Calculated properties

Ca4SbAsO (space group I4mm) was studied in r²SCAN, where its powder SHG coefficient equals 2.67 pm/V, its largest nonlinear optical coefficient d with fundamental and second harmonic polarised in the same direction equals 4.19 pm/V and its Miller δ equals 0.011 pm/V.